Simulation summary

PBEsol run on tetragonal Ge13C in I-4m2, No. 119, biaxial ε_∥ = -1%, (001) plane finished: lowest q = 0 optical phonon frequency ν_opt (minus sign if imaginary) = 47.57 cm-1
r2SCAN+rVV10 run on Si2GeP4 in Imma finished: DOS near E_F (about ±0.4 eV) = 0.359 states/eV per atom, E_mix (ref. Ge3P4 and Si3P4, both Fd-3m) = 25.92 meV per atom
r²SCAN run on hexagonal ScAl2 in P6/mmm, No. 191 finished: DOS near E_F (about ±0.2 eV) = 0.366 states/eV per atom, average Fermi velocity = 5.843 10⁵ m/s
TASK run on AgBi3S6 in P-1 finished: calculated VBM–CBM gap = 0.00 eV
r2SCAN+rVV10 run on monoclinic MoSn2Se6 in C2/m, No. 12 finished: lowest q = 0 optical phonon frequency ν_opt (minus sign if imaginary) = 17.02 cm-1
HSE06+D3(BJ) run on trigonal Ti2PtS3Se3 in P3m1, No. 156 finished: calculated VBM–CBM gap = 0.24 eV
LDA run on trigonal ordered Sn0.5Ge0.5 in P3m1, No. 156 finished: average volume per atom = 27.4 Å^3/atom
PBEsol run on rhombohedral ordered Mg0.2Cd0.8S0.4Se0.6 in R3m, No. 160, under uniaxial strain of -1.5% in the [0001] direction finished: lowest q = 0 optical phonon frequency ν_opt (minus sign if imaginary) = 24.54 cm-1
LDA run on tetragonal ZrScSb in P4/nmm, No. 129 (remark: doubtful: it includes the strain energy of another functional's geometry) finished: E_mix (ref. Sc2Sb and Zr2Sb, both P4/nmm) = 51.15 meV per atom
r²SCAN run on CaAgSb in P63mc finished: E_f = -0.80 eV atom⁻¹
PBEsol run on orthorhombic La2Ag3Si in Pmm2, No. 25, constrained to the La2Pt3Si lattice finished: calculated VBM–CBM gap = 0.00 eV
r²SCAN run on B19 MoRh in Pmma finished: calculated VBM–CBM gap = 0.00 eV [observed: MoRh (phase not stated): band gap 0 eV (a metal, no gap)]
HSE06 run on cubic LiZrRhSn in F-43m, No. 216, biaxial ε_∥ = -2.25%, (001) plane finished: calculated VBM–CBM gap = 1.79 eV
PBEsol run on two-layer pseudowollastonite (monocalcium silicate) in C2/c, No. 15, biaxial ε_∥ = -1%, (001) plane finished: strain energy E_s = 0.932 meV per atom, average of the two in-plane principal stresses (tension taken as positive) = -1.153 GPa
LDA run on Pt3Cd2Cu in P-3m1 finished: E_f = -0.15 eV atom⁻¹
HSE06 run on hexagonal W2P3 in P-6m2, No. 187 finished: average volume per atom = 15.4 Å^3/atom
r²SCAN run on cubic Nb6SbAl in Pm-3, No. 200, constrained to the Nb6WAl lattice finished: DOS near E_F (about ±0.2 eV) = 1.264 states/eV per atom
PBEsol run on trigonal LiLaSTe in P3m1, No. 156 finished: ε(0) = 12.3
r²SCAN run on trigonal ordered In0.25Ga0.25Al0.5N in P3m1, No. 156 finished: lowest q = 0 optical phonon frequency ν_opt (minus sign if imaginary) = 85.14 cm-1, lattice thermal conductivity at 300 K, averaged over x, y and z = 87.89 W/mK, lattice thermal conductivity perpendicular to the c axis at 300 K = 107.9 W/mK, c-axis lattice thermal conductivity at 300 K = 47.80 W/mK, average κ_L at 300 K (isotopically pure) = 91.44 W/mK
rVV10 run on VTe2 in P-6m2 (remark: without LO-TO splitting) finished: highest Γ-point phonon frequency = 270 cm-1
HSE06 run on monoclinic SrLi2GeS2Se2 in C2, No. 5, biaxial ε_∥ = -1%, (001) plane finished: calculated VBM–CBM gap = 2.62 eV
optB88-vdW run on hexagonal BaMg3Se4 in P63/mmc, No. 194 finished: average volume per atom = 24.8 Å^3/atom
HSE03+SOC run on tetragonal HfIr2Ga in I4/mmm, No. 139, biaxial ε_∥ = -1.6%, (001) plane finished: calculated VBM–CBM gap = 0.00 eV
TM run on wurtzite magnesium telluride in P63mc, No. 186 finished: calculated VBM–CBM gap = 2.85 eV [observed: band gap 3.49 eV (β, wurtzite, direct)]